Relaxed structures from a DFT study of Zn on Al's site near the interface of amorphous Al2O3 on amorphous In3GaZn2O8

They can include metastable forms and reference structures, such as a clean host or a free molecule. Learned potentials proposed many of the starting structures, and made any amorphous part.

A periodic cell (Al51Ga10In30O158Zn21, charge +1), relaxed in HSE06:
270
Lattice="11 0 0 0 11 0 0 0 26.1985" pbc="T T T"
O 0.357 10.063 0.195
O 7.515 9.384 0.251
In 8.172 3.473 0.415
O 5.463 7.096 0.596
In 2.506 3.603 0.739
Zn 6.94 0.184 0.769
Zn 3.735 0.247 0.854
O 9.167 5.133 0.99
Ga 5.682 5.226 1.033
O 5.971 3.126 1.113
In 3.394 7.381 1.075
O 1.25 7.681 1.127
In 9.347 9.021 1.112
O 3.819 5.108 1.388
In 0.057 5.949 1.435
Zn 0.017 2.25 1.627
O 9.142 2.188 1.689
O 3.255 9.584 1.761
O 3.293 1.898 1.999
Zn 1.312 9.684 1.969
O 0.996 3.822 2.299
O 5.84 0.084 2.397
O 9.446 7.4 2.396
O 0.834 0.681 2.634
O 8.845 10.429 2.595
O 6.486 5.598 2.738
Zn 8.43 5.642 2.727
In 5.359 2.082 2.774
O 3.854 7.163 3.126
Zn 4.116 5.104 3.417
Ga 2.329 1.413 3.535
Zn 8.865 2.629 3.534
O 0.542 6.391 3.591
In 4.212 9.318 3.612
Ga 10.289 10.97 3.594
O 0.229 9.334 3.651
O 7.148 1.889 3.958
O 9.411 4.421 4.019
Ga 10.194 7.639 4.114
O 4.739 3.449 4.189
O 6.114 8.857 4.176
In 7.221 10.636 4.154
O 3.484 0.204 4.346
In 0.627 4.321 4.321
Zn 2.275 6.994 4.303
O 10.022 1.426 4.631
In 6.43 6.834 4.591
O 2.643 5.166 4.819
O 1.77 2.483 4.926
O 8.531 7.078 4.995
O 2.911 8.574 5.246
Zn 1.175 9.401 5.406
In 6.303 2.822 5.627
O 8.838 10.125 5.565
O 6.851 4.935 5.685
O 10.83 8.009 5.891
O 6.353 0.435 6.009
Zn 4.327 0.437 6.067
In 8.953 4.918 6.062
In 3.105 3.817 6.231
O 0.096 4.794 6.283
O 5.15 6.869 6.254
In 9.14 0.994 6.504
Zn 1.157 1.529 6.572
O 4.506 2.328 6.621
O 8.103 2.896 6.767
In 8.888 8.354 6.838
O 1.123 10.597 6.872
Zn 0.361 6.506 7.087
In 3.877 8.174 7.134
Zn 5.851 5.417 7.316
O 10.581 2.021 7.5
O 9.335 6.353 7.64
O 4.319 10.206 7.603
O 2.109 2.781 7.784
O 1.771 7.703 7.88
O 7.176 8.694 7.949
In 6.444 10.711 8.022
O 4.154 4.664 8.077
Ga 0.918 9.414 8.236
O 8.363 0.521 8.428
In 4.004 2.493 8.713
O 10.17 9.072 8.768
O 5.957 1.683 8.946
In 7.771 2.753 8.869
O 6.803 4.795 8.931
In 0.349 2.983 9.137
O 4.387 7.942 9.212
Zn 8.62 5.564 9.264
O 9.42 3.814 9.746
Zn 2.215 7.485 9.84
In 6.546 8.089 9.845
O 1.826 9.597 9.838
In 3.965 10.03 9.841
O 3.305 0.987 9.952
In 4.757 5.223 10.044
In 9.247 0.106 10.242
O 6.076 10.113 10.165
O 10.907 1.258 10.321
Ga 10.106 8.046 10.344
O 1.749 3.784 10.425
O 8.468 7.171 10.415
Zn 1.567 0.418 10.661
O 4.559 3.262 10.71
O 0.471 6.904 10.662
Zn 5.922 1.663 10.936
O 7.953 1.697 10.923
O 3.163 6.324 11.072
O 5.966 6.494 11.158
O 9.81 9.512 11.518
Ga 2.94 2.86 11.595
In 9.172 3.005 11.941
In 1.358 5.353 11.887
O 3.709 9.535 12.01
Zn 7.819 6.448 12.184
O 2.1 1.368 12.299
In 4.453 7.481 12.309
O 10.79 4.039 12.51
O 5.333 1.226 12.694
O 7.958 4.601 12.706
O 6.199 8.551 12.743
Zn 5.498 10.338 12.775
O 2.875 4.178 12.865
O 10.031 1.442 13.314
Ga 9.918 8.99 13.308
O 8.683 7.619 13.524
Ga 0.852 1.486 13.607
In 2.459 9.488 13.671
O 0.618 8.426 13.756
O 0.868 5.717 14.042
O 3.388 7.57 14.025
Ga 5.907 2.016 14.218
Al 10.964 4.254 14.235
O 5.636 3.867 14.265
Al 7.418 4.227 14.328
Zn 3.815 4.472 14.42
O 7.712 2.448 14.466
O 1.353 0.004 14.578
In 7.133 8.588 14.59
O 6.364 10.538 14.679
O 0.977 2.917 14.753
O 9.424 9.98 14.816
Al 0.747 7.139 14.976
In 9.173 1.128 15.225
O 9.54 4.476 15.282
O 7.292 5.689 15.415
O 3.056 9.432 15.738
O 4.058 5.825 15.919
O 10.204 7.311 15.884
Al 3.634 7.687 15.862
O 5.629 7.737 15.938
O 5.276 1.624 15.962
Al 8.97 6.03 16.024
O 1.924 6.932 16.24
Al 6.175 0.125 16.309
O 3.044 3.579 16.292
Al 9.769 9.025 16.302
Al 1.821 10.581 16.286
Al 5.764 5.925 16.431
Al 1.256 2.687 16.516
O 8.079 8.525 16.603
O 10.426 2.102 16.697
Al 2.402 5.248 16.711
O 7.864 0.443 16.797
O 2.085 1.196 16.901
Al 4.566 2.923 16.978
O 0.699 4.372 17.04
O 0.271 9.796 16.965
Al 9.8 3.684 17.274
O 5.734 4.256 17.266
O 5.485 9.925 17.393
Al 6.527 8.371 17.457
O 8.901 5.271 17.633
O 8.068 2.963 17.747
O 3.852 7.829 17.856
O 6.629 6.513 17.972
Al 7.284 4.51 18.114
O 2.573 10.327 18.241
Al 7.964 1.321 18.322
Al 4.073 9.481 18.347
O 4.225 2.09 18.473
O 2.558 5.381 18.46
Al 2.553 1.2 18.735
Al 0.82 9.719 18.709
O 1.464 2.654 18.831
Al 2.68 7.054 18.922
O 10.225 3.585 19.119
Al 1.093 4.459 19.055
O 6.515 0.731 19.164
O 1.306 8.092 19.171
O 6.873 8.71 19.191
O 9.335 0.999 19.393
O 0.046 5.859 19.438
O 10.153 9.204 19.354
Al 10.898 1.955 19.526
O 0.778 0.301 19.611
Al 7.239 7.017 19.632
O 7.477 4.717 19.878
Al 9.443 5.11 19.888
Al 10.654 7.533 19.924
Al 5.083 1.558 19.956
O 8.915 6.872 20.02
O 4.526 9.465 20.125
Al 6.392 10.09 20.276
Al 9.523 10.498 20.325
O 3.374 0.944 20.416
O 3.404 6.93 20.521
O 5.982 6.584 20.784
O 1.785 4.475 20.901
O 5.735 2.871 21.135
O 7.992 10.295 21.095
Al 6.218 4.865 21.222
Al 4.793 7.889 21.242
O 0.414 2.03 21.276
O 5.606 0.42 21.362
Al 0.989 0.353 21.551
O 9.847 4.703 21.588
Al 2.92 5.647 21.611
O 2.041 9.945 21.603
Al 3.767 10.571 21.571
O 0.101 7.541 21.654
O 10.432 10.562 21.842
O 4.457 4.816 21.921
O 6.133 8.87 21.919
Al 1.35 3.229 22.067
Al 6.606 1.554 22.399
Al 1.673 8.28 22.389
Al 4.514 3.19 22.492
Al 0.098 5.828 22.501
O 3.601 8.38 22.566
Al 7.496 9.598 22.633
O 8.202 2.309 22.696
O 2.901 2.648 22.699
O 7.171 4.905 22.795
O 1.861 6.424 22.791
Al 8.85 4.201 22.972
O 4.007 0.054 23.302
O 0.635 4.12 23.36
Al 10.283 9.888 23.428
O 1.152 0.858 23.521
O 8.858 8.834 23.455
O 6.973 0.058 23.554
O 5.584 2.422 23.652
O 9.742 5.889 23.721
O 0.718 8.951 23.871
O 4.905 6.435 24.009
Zn 2.893 1.47 24.201
Al 6.414 5.71 24.209
Al 4.054 7.896 24.186
Al 8.67 1.622 24.278
Al 5.352 10.734 24.336
Al 9.118 7.324 24.435
O 9.886 0.314 24.495
O 9.38 3.364 24.602
O 5.32 9.041 24.814
O 7.45 7.02 24.876
Al 0.113 3.792 24.987
Al 0.586 0.553 25.272
O 2.732 7.997 25.33
O 3.732 2.818 25.418
Al 5.592 2.531 25.527
O 6.394 4.523 25.519
O 2.361 0.341 25.612
O 7.473 1.775 25.587
Al 0.961 8.42 25.619
O 10.183 7.812 25.74
O 5.241 0.67 25.837
Al 6.455 8.147 25.833
O 0.526 2.256 25.87
O 0.987 4.885 26.042

A periodic cell (Al51Ga10In30O158Zn21, net moment 1 μB), relaxed in HSE06:
270
Lattice="11 0 0 0 11 0 0 0 26.1985" pbc="T T T"
O 0.328 10.019 0.185
In 8.29 3.528 0.326
O 7.541 9.466 0.265
In 2.609 3.753 0.686
O 5.56 7.176 0.678
Zn 7.04 0.261 0.84
Zn 3.866 0.289 0.976
O 5.97 3.203 1.124
O 9.25 5.151 1.074
Ga 5.762 5.285 1.056
In 3.477 7.444 1.109
O 1.317 7.682 1.149
In 9.378 9.058 1.087
O 3.885 5.22 1.435
In 0.1 5.989 1.423
Zn 0.073 2.385 1.604
O 9.196 2.242 1.667
O 3.275 9.631 1.784
Zn 1.334 9.723 1.931
O 3.318 2.026 1.957
O 5.796 0.181 2.345
O 1.06 3.932 2.283
O 9.434 7.483 2.427
O 0.862 0.767 2.574
O 8.831 10.511 2.562
In 5.382 2.185 2.786
O 6.524 5.638 2.787
Zn 8.464 5.7 2.751
O 3.891 7.237 3.179
Zn 4.146 5.183 3.446
Ga 10.314 0.065 3.501
Ga 2.344 1.509 3.49
Zn 8.88 2.688 3.506
O 0.549 6.465 3.611
O 0.238 9.422 3.626
In 4.211 9.373 3.65
O 7.166 1.936 3.948
O 9.438 4.458 4.04
Ga 10.195 7.712 4.12
O 4.749 3.518 4.218
O 6.131 8.93 4.163
In 7.243 10.694 4.161
O 3.488 0.292 4.314
In 0.644 4.396 4.32
Zn 2.281 7.061 4.311
O 10.027 1.462 4.602
In 6.445 6.897 4.593
O 2.657 5.237 4.839
O 1.775 2.551 4.897
O 8.538 7.127 5.016
O 2.906 8.651 5.261
Zn 1.162 9.48 5.386
In 6.32 2.867 5.636
O 8.816 10.16 5.589
O 6.866 4.982 5.698
O 10.835 8.081 5.892
O 6.336 0.481 5.987
Zn 4.316 0.496 6.055
In 8.966 4.956 6.074
In 3.122 3.87 6.231
O 0.112 4.845 6.292
O 5.173 6.939 6.263
In 9.171 1.031 6.488
Zn 1.177 1.576 6.544
O 4.518 2.376 6.619
O 8.117 2.924 6.756
In 8.886 8.395 6.845
O 1.151 10.643 6.875
Zn 0.371 6.561 7.077
In 3.883 8.231 7.14
Zn 5.86 5.466 7.316
O 10.603 2.04 7.487
O 9.35 6.401 7.647
O 4.32 10.264 7.599
O 2.13 2.815 7.763
O 1.781 7.745 7.875
O 7.177 8.731 7.965
In 6.445 10.748 8.001
O 4.171 4.709 8.079
Ga 0.933 9.454 8.23
O 8.369 0.541 8.399
In 4.01 2.527 8.709
O 10.183 9.124 8.783
O 5.961 1.706 8.927
In 7.781 2.766 8.855
O 6.821 4.813 8.925
In 0.368 3 9.114
O 4.38 8.009 9.222
Zn 8.632 5.585 9.259
O 9.435 3.83 9.711
Zn 2.254 7.512 9.828
O 1.835 9.632 9.836
In 6.557 8.138 9.866
In 3.973 10.079 9.856
O 3.3 1.034 9.967
In 4.802 5.216 10.049
In 9.268 0.094 10.198
O 6.083 10.164 10.165
O 10.898 1.288 10.32
Ga 10.133 8.059 10.345
O 1.797 3.777 10.391
O 8.488 7.197 10.406
O 0.504 6.918 10.636
Zn 1.553 0.438 10.658
O 4.595 3.264 10.71
Zn 5.947 1.643 10.927
O 7.967 1.682 10.885
O 3.192 6.327 11.054
O 5.986 6.519 11.137
O 9.826 9.522 11.518
Ga 2.966 2.836 11.577
In 1.397 5.346 11.847
In 9.193 2.987 11.887
O 3.718 9.543 12.016
Zn 7.84 6.431 12.16
O 2.102 1.362 12.298
In 4.467 7.491 12.298
O 10.83 4.011 12.418
O 7.929 4.563 12.602
O 5.348 1.23 12.693
O 6.21 8.554 12.732
O 2.894 4.16 12.848
Zn 5.507 10.342 12.817
O 10.022 1.423 13.294
Ga 9.909 8.989 13.308
O 8.681 7.609 13.506
Ga 0.84 1.469 13.591
O 0.614 8.415 13.742
In 2.457 9.468 13.665
O 0.861 5.707 13.99
O 3.398 7.548 14.013
Al 10.943 4.248 14.141
Ga 5.907 2.058 14.208
O 5.679 3.9 14.249
Al 7.52 4.238 14.288
O 7.714 2.435 14.447
Zn 3.848 4.49 14.388
In 7.118 8.53 14.605
O 1.358 10.994 14.566
O 0.934 2.917 14.72
O 6.358 10.482 14.689
O 9.423 9.96 14.826
Al 0.736 7.115 14.948
O 9.428 4.528 15
In 9.143 1.103 15.204
O 7.272 5.727 15.355
O 3.049 9.403 15.726
O 5.258 1.598 15.93
O 4.051 5.796 15.917
Al 8.968 5.983 15.944
O 10.193 7.282 15.86
Al 3.63 7.656 15.862
O 5.615 7.709 15.953
O 1.911 6.891 16.209
Al 6.155 0.092 16.306
O 3.017 3.553 16.264
Al 9.761 8.991 16.312
Al 1.821 10.56 16.275
Al 5.769 5.887 16.402
Al 1.212 2.669 16.474
O 8.069 8.513 16.624
O 10.378 2.1 16.661
Al 2.38 5.213 16.699
O 7.838 0.437 16.791
O 2.04 1.183 16.891
Al 4.55 2.903 16.947
O 0.283 9.758 16.939
O 0.655 4.324 17.047
O 5.744 4.214 17.221
Al 9.777 3.591 17.423
O 5.487 9.88 17.399
O 8.891 5.175 17.517
Al 6.528 8.312 17.494
O 8.042 2.916 17.85
O 3.84 7.795 17.863
O 6.625 6.447 17.964
Al 7.268 4.493 18.116
O 2.583 10.305 18.217
Al 7.926 1.258 18.35
O 4.207 2.082 18.443
O 2.539 5.337 18.446
Al 4.077 9.446 18.355
Al 2.55 1.181 18.719
Al 0.827 9.665 18.681
O 1.429 2.6 18.86
Al 2.693 6.999 18.94
O 6.467 0.652 19.15
Al 1.092 4.407 19.079
O 10.202 3.518 19.203
O 1.319 8.043 19.151
O 6.801 8.593 19.247
O 10.143 9.129 19.263
O 9.333 0.923 19.376
O 0.012 5.793 19.414
O 0.775 0.225 19.611
Al 10.898 1.879 19.59
Al 7.208 6.866 19.689
Al 5.08 1.609 19.95
O 7.493 4.811 19.865
Al 10.658 7.477 19.895
Al 9.421 5.085 19.962
O 8.916 6.861 20.039
O 4.518 9.432 20.152
Al 6.37 10.062 20.291
Al 9.49 10.389 20.265
O 3.378 0.928 20.38
O 3.421 6.833 20.529
O 5.895 2.938 20.933
O 1.801 4.398 20.884
O 5.931 6.473 20.875
O 7.972 10.237 21.057
O 0.437 1.918 21.335
Al 6.125 4.729 21.326
Al 4.803 7.834 21.284
O 5.608 0.473 21.38
Al 0.935 0.207 21.545
Al 3.788 10.567 21.496
O 9.818 4.655 21.63
Al 2.933 5.556 21.635
O 0.164 7.45 21.598
O 2.085 9.867 21.602
O 10.392 10.412 21.757
O 6.134 8.86 21.97
Al 1.366 3.167 22.066
O 4.377 4.677 22.207
Al 6.463 1.824 22.263
Al 1.695 8.164 22.401
Al 0.094 5.786 22.509
O 3.604 8.213 22.6
Al 7.555 9.584 22.635
O 8.135 2.304 22.74
O 7.177 4.888 22.841
O 1.865 6.314 22.813
O 2.776 2.564 22.906
Al 8.834 4.136 23.021
O 0.606 4.082 23.322
O 4.056 10.849 23.258
Al 10.439 9.978 23.447
Al 4.124 3.478 23.506
O 8.957 8.89 23.454
O 7.051 0.048 23.621
O 0.899 0.336 23.557
O 5.576 2.464 23.682
O 9.778 5.923 23.727
Zn 2.714 0.956 23.943
O 0.694 8.734 23.869
Al 8.363 1.318 24.222
O 4.965 6.409 24.194
Al 4.108 7.887 24.232
Al 6.531 5.771 24.255
Al 5.403 10.755 24.34
Al 9.212 7.39 24.411
O 9.714 0.258 24.617
O 9.373 3.434 24.644
O 7.521 7.131 24.853
O 5.346 9.07 24.852
Al 0.108 3.81 24.953
Al 0.411 0.549 25.315
O 3.976 3.382 25.303
O 2.785 8.053 25.372
Al 5.646 2.566 25.582
O 6.618 4.642 25.608
Al 0.974 8.355 25.626
O 7.421 1.78 25.659
O 2.272 0.623 25.817
O 5.139 0.761 25.78
O 0.527 2.259 25.831
O 10.213 7.738 25.815
Al 6.513 8.203 25.851
O 1.023 4.89 25.998

A periodic cell (Al52Ga10In30O158Zn20), relaxed in r2SCAN:
270
Lattice="11 0 0 0 11 0 0 0 26.1985" pbc="T T T"
O 0.29 10.033 0.229
O 7.523 9.392 0.252
In 8.142 3.477 0.426
O 5.454 7.085 0.58
In 2.507 3.575 0.657
Zn 6.942 0.194 0.785
Zn 3.644 0.256 0.816
Ga 5.66 5.211 1.028
O 9.148 5.153 0.961
O 5.937 3.131 1.114
In 3.391 7.381 1.093
In 9.394 9.07 1.088
O 1.26 7.688 1.152
O 3.792 5.106 1.371
In 0.059 5.954 1.43
Zn 0.013 2.286 1.618
O 9.139 2.192 1.693
O 3.262 9.576 1.768
Zn 1.322 9.714 1.95
O 3.292 1.927 1.992
O 0.988 3.863 2.279
O 5.853 0.06 2.429
O 9.439 7.427 2.392
O 0.835 0.709 2.612
O 8.84 10.463 2.592
O 6.491 5.578 2.721
Zn 8.425 5.681 2.7
In 5.333 2.069 2.785
O 3.904 7.153 3.151
Zn 4.084 5.102 3.394
Ga 2.322 1.446 3.52
Zn 8.861 2.675 3.523
Ga 10.295 0.005 3.577
O 0.547 6.426 3.608
O 0.231 9.361 3.642
In 4.25 9.357 3.596
O 7.152 1.925 3.942
O 9.409 4.462 4.001
Ga 10.187 7.668 4.112
In 7.238 10.648 4.142
O 4.707 3.469 4.204
O 6.135 8.857 4.206
O 3.499 0.251 4.33
In 0.622 4.343 4.318
Zn 2.285 7.035 4.293
O 10.033 1.472 4.614
In 6.391 6.82 4.568
O 2.627 5.205 4.815
O 1.765 2.506 4.92
O 8.524 7.086 5.003
O 2.932 8.609 5.237
Zn 1.183 9.421 5.377
In 6.307 2.831 5.63
O 8.858 10.136 5.552
O 6.834 4.949 5.68
O 10.838 8.036 5.899
O 6.339 0.446 5.988
Zn 4.301 0.455 6.064
In 8.944 4.964 6.053
In 3.136 3.837 6.199
O 0.087 4.791 6.306
O 5.152 6.887 6.282
In 9.153 1.018 6.481
Zn 1.183 1.53 6.557
O 4.511 2.332 6.628
O 8.13 2.923 6.755
In 8.873 8.376 6.837
O 1.205 10.598 6.856
Zn 0.378 6.517 7.074
In 3.878 8.204 7.144
Zn 5.861 5.44 7.329
O 10.621 1.898 7.565
O 4.292 10.253 7.622
O 9.351 6.394 7.653
O 2.115 2.811 7.753
O 1.774 7.715 7.888
O 7.166 8.711 7.986
In 6.423 10.73 8.01
O 4.166 4.69 8.089
Ga 0.932 9.434 8.223
O 8.348 0.525 8.386
In 3.994 2.532 8.72
O 10.173 9.134 8.789
O 5.946 1.694 8.923
In 7.781 2.755 8.859
O 6.828 4.804 8.931
In 0.383 3.003 9.111
Zn 8.64 5.58 9.261
O 4.369 7.995 9.256
O 9.451 3.834 9.713
Zn 2.271 7.485 9.836
O 1.807 9.635 9.848
In 6.563 8.145 9.919
In 3.945 10.089 9.867
O 3.255 1.06 10.009
In 4.816 5.205 10.064
In 9.283 0.068 10.163
O 6.067 10.187 10.188
Ga 10.154 8.04 10.343
O 10.857 1.344 10.423
O 1.831 3.731 10.413
O 8.502 7.184 10.415
O 0.521 6.89 10.633
Zn 1.5 0.428 10.682
O 4.63 3.246 10.73
Zn 5.962 1.633 10.924
O 7.963 1.664 10.881
O 3.201 6.306 11.082
O 6.013 6.489 11.181
O 9.855 9.512 11.511
Ga 3.005 2.753 11.588
In 9.249 2.942 11.866
In 1.428 5.305 11.865
O 3.726 9.549 12.012
Zn 7.881 6.384 12.155
O 2.111 1.29 12.342
In 4.481 7.491 12.312
O 10.839 4.021 12.463
O 7.988 4.538 12.634
O 5.304 1.252 12.689
O 6.242 8.596 12.675
Zn 5.511 10.367 12.776
O 2.907 4.085 12.868
O 10.025 1.418 13.314
Ga 9.931 8.977 13.293
O 8.708 7.58 13.496
Ga 0.843 1.464 13.623
O 0.634 8.411 13.73
In 2.46 9.521 13.662
O 0.914 5.688 14.037
O 3.393 7.576 14.018
Ga 5.894 2.07 14.201
O 5.682 3.918 14.245
Al 10.965 4.244 14.19
Al 7.518 4.227 14.303
Zn 3.846 4.498 14.392
O 7.705 2.43 14.478
In 7.149 8.561 14.56
O 1.304 10.982 14.615
O 6.358 10.508 14.665
O 0.954 2.906 14.753
O 9.412 9.947 14.807
Al 0.764 7.125 14.95
O 9.472 4.497 15.127
In 9.16 1.103 15.225
O 7.287 5.721 15.368
O 3.061 9.435 15.737
O 5.253 1.623 15.938
O 4.053 5.816 15.904
O 10.218 7.292 15.86
Al 3.638 7.688 15.858
O 5.622 7.738 15.923
Al 8.97 6.021 15.976
O 1.925 6.938 16.234
Al 6.153 0.119 16.284
O 3.022 3.572 16.301
Al 9.775 9.001 16.3
Al 1.815 10.566 16.312
Al 5.77 5.912 16.397
Al 1.249 2.684 16.516
O 8.087 8.498 16.601
O 10.41 2.094 16.701
Al 2.383 5.244 16.701
O 7.842 0.418 16.802
O 2.066 1.188 16.917
Al 4.544 2.909 16.981
O 0.661 4.37 17.027
O 0.26 9.776 16.984
O 5.729 4.241 17.242
Al 9.793 3.648 17.336
Al 6.526 8.367 17.445
O 5.477 9.922 17.384
O 8.888 5.233 17.57
O 8.053 2.931 17.768
O 3.855 7.817 17.86
O 6.625 6.499 17.956
Al 7.273 4.49 18.102
O 2.569 10.305 18.241
Al 7.947 1.286 18.338
Al 4.076 9.473 18.353
O 4.215 2.071 18.479
O 2.546 5.38 18.457
Al 0.812 9.719 18.739
Al 2.514 1.179 18.767
O 1.458 2.668 18.839
Al 2.683 7.05 18.937
O 10.204 3.569 19.145
Al 1.099 4.457 19.088
O 6.501 0.701 19.192
O 1.301 8.081 19.184
O 6.87 8.703 19.184
O 9.321 0.986 19.414
O 0.028 5.846 19.44
O 10.148 9.199 19.389
O 0.786 0.318 19.593
Al 10.898 1.94 19.552
Al 7.224 7.006 19.621
O 7.477 4.698 19.868
Al 9.432 5.093 19.919
Al 10.644 7.52 19.934
Al 5.065 1.536 19.971
O 8.899 6.859 20.019
O 4.52 9.444 20.132
Al 6.38 10.07 20.292
O 3.37 0.926 20.432
Al 9.511 10.493 20.359
O 3.39 6.926 20.548
O 5.961 6.557 20.76
O 1.782 4.47 20.927
O 5.736 2.847 21.134
O 7.974 10.286 21.119
Al 6.206 4.838 21.21
O 0.4 2.046 21.286
Al 4.79 7.872 21.256
O 5.576 0.384 21.398
O 9.84 4.69 21.604
Al 2.918 5.639 21.64
O 1.994 9.959 21.608
Al 3.734 10.543 21.6
Al 0.951 0.393 21.719
O 0.089 7.521 21.666
O 4.448 4.787 21.917
O 6.146 8.825 21.924
O 10.396 10.566 21.883
Al 1.382 3.2 22.1
Al 6.616 1.524 22.405
Al 1.643 8.297 22.399
Al 4.508 3.166 22.507
Al 0.105 5.812 22.523
O 3.606 8.47 22.566
O 8.21 2.283 22.705
Al 7.489 9.57 22.658
O 2.914 2.592 22.751
O 7.159 4.895 22.784
O 1.877 6.449 22.817
Al 8.834 4.184 22.977
O 3.963 0.131 23.367
O 0.654 4.129 23.365
O 1.214 0.879 23.505
O 8.851 8.814 23.486
Al 10.255 9.9 23.479
O 6.953 0.03 23.569
O 5.604 2.403 23.648
O 9.734 5.864 23.731
O 4.894 6.461 23.922
O 0.704 8.962 23.888
Al 2.877 1.36 24.172
Al 6.389 5.712 24.189
Al 4.039 7.913 24.181
Al 8.687 1.62 24.308
Al 5.35 10.741 24.378
O 9.876 0.309 24.545
Al 9.113 7.294 24.459
O 9.369 3.369 24.604
O 5.312 9.042 24.82
O 7.431 7.008 24.877
Al 0.097 3.812 24.987
Al 0.63 0.55 25.281
O 3.692 2.751 25.316
O 2.723 7.997 25.329
Al 5.54 2.539 25.52
O 6.34 4.514 25.491
O 2.374 0.411 25.618
O 7.469 1.77 25.6
Al 0.952 8.412 25.636
O 10.198 7.747 25.751
Al 6.46 8.153 25.846
O 5.246 0.67 25.872
O 0.512 2.281 25.869
O 0.989 4.918 26.014
